DFT results

GGA-PBEsol predicts that a 4-atom Ni cluster on bare rutile TiO2(110) (lowest form found, unreacted with the surface) (remark: the same calculation in r2SCAN+rVV10 missed its lab check; depends on the slab's thickness) has an Eb = [n E_adatom/slab − E_cluster/slab − (n − 1) E_slab]/n of 0.52 eV, an energy cost of splitting off one atom as an isolated adatom of 1.07 eV, an energy per metal atom referenced to the bulk phase of the metal of 1.76 eV, a cluster binding energy per atom with respect to atoms in vacuum (> 0 if bound) of 3.70 eV and a fragmentation energy into adsorbed clusters of 2 and 2 atoms of 1.45 eV. rev-vdW-DF2 gives the band of the in-plane vibration of H bonded to three Mo (the lower in wavenumber of 2 such; one mode per cell) at the reacting site after the step H2S → SH* + H* (H2S dissociates at a bond to H) on half a monolayer of O in threefold-hollow sites on Mo(110), 2×1 (simulation cell of 1.1 nm²) (remark: not checked against measurements; the product may have lower forms) an infrared band strength per cell for out-of-plane polarisation of 0.1 km/mol. HSE gives an Al-on-Zr substitution (AlZr) in hafnium zirconate in Pc, monoclinic (spin state with total moment 2 μB for defect charge +1 and 1 μB for defect charge 0) (remark: the same atoms are lower as another defect; such values missed their lab check) an effective harmonic phonon energy of the q = +1 potential energy curve in the +1/0 configuration coordinate diagram of 27 meV, a ΔE_rel at q = 0, initial geometry q = +1 of 1.31 eV, a mean number of phonons emitted (Huang–Rhys factor) on relaxing in charge state 0 from the charge +1 geometry of 37, an effective harmonic phonon energy of the q = 0 potential energy curve in the +1/0 configuration coordinate diagram of 31 meV and a photoluminescence linewidth at 0 K for recombination of a conduction-band electron with the defect in charge state +1 of 0.54 eV. HSE predicts that a C–C defect pair (CB–CN) in c-boron nitride (lowest-energy configuration for each charge state) (remark: not checked against measurements) has a (+1/0) charge transition level above the VBM at -1.5% hydrostatic volume change of 0.055 eV, a (+1/0) charge transition level above the VBM at +1.5% hydrostatic volume change of 0.090 eV, a defect level (+1/0) above Ev with -2% biaxial strain in the (001) plane, in the energetically preferred orientation of 0.033 eV, a defect level (+1/0) above Ev with +2% biaxial strain in the (001) plane, in the energetically preferred orientation of 0.003 eV, a thermodynamic transition level (+1/0) relative to the valence band maximum, uniaxial stress along [110] giving -1% strain, energetically preferred orientation of 0.048 eV and a thermodynamic transition level (+1/0) relative to the valence band maximum, uniaxial stress along [110] giving +1% strain, energetically preferred orientation of 0.051 eV. DD-PBE0 on HSE06 geometries predicts that a Li–vacancy defect pair (LiGa–VO) in monoclinic gallium sesquioxide (charge -1, spin 1/2, on the O site with 3 Ga at a mean 1.91 Å and the Ga site with 6 O at a mean 2.00 Å, about C1 symmetry, nucleus: O with 3 Ga at 1.84 to 1.95 Å, 3.53 Å from the atom with the most spin) (remark: this charge is never the stable one) has an isotropic ¹⁷O hyperfine constant A_iso of -13.1 MHz, an anisotropic part b of the ¹⁷O hyperfine interaction (A∥ = a_iso + 2b) of -2.36 MHz, a nuclear quadrupole coupling constant of ¹⁷O of 5.81 MHz and a net spin within the atom's Voronoi cell of 0.019 electrons. HSE06 on r²SCAN geometries predicts that AlAs (F-43m) with Ge on 6.25% of the As sites (1.4×10²¹ cm⁻³) (periodic array of neutral dopants, at the undoped r2SCAN lattice, no spin-orbit coupling) (remark: not checked against measurements) has an E_VBM − EF (pristine host, rigid bands, equal hole concentration) of 0.238 eV and a Fermi-level DOS of the undoped crystal in the rigid-band approximation (RBA) at the same hole density p of 8.6e+21 per eV per cm³. LAK on r²SCAN geometries gives an O atom (bonded to 2 Ga and 1 Zn; 2.86 Å from the defect) at interstitial H (charge -1; as H on metal; nearest metals Ga at 1.6 Å, Zn at 1.8 Å, Ga at 2.8 Å, Ga at 2.9 Å and In at 3.1 Å) in amorphous phase of In-Ga-Zn-O with 1:4:1 cation stoichiometry (remark: such values missed their lab check; a learned potential made the glass; usually not the lowest form at this charge; includes a lasting rearrangement of the glass) a ¹⁷O QCC (C_Q) of 3.98 MHz. LAK on r²SCAN geometries predicts that an O atom (bonded to 3 In; to 3 In and 1 Ga without the defect; 2.87 Å from the defect) at an O vacancy with one H 4.2 Å away (charge -1; as H on metal; the missing O was bonded to 1 In and 2 Ga; the metals nearest to the vacant site are Zn at 1.7 Å, In at 1.8 Å, In at 2.3 Å, In at 2.4 Å and Ga at 3.5 Å) in amorphous phase of In-Ga-Zn-O with 4:1:1 cation stoichiometry (remark: such values missed their lab check; a learned potential made the glass; metals trap two of the electrons, and in HSE06 such forms are almost never as stable as charge +1; the sign means little, as η is near 1) has a ¹⁷O QCC (C_Q) of 2.83 MHz.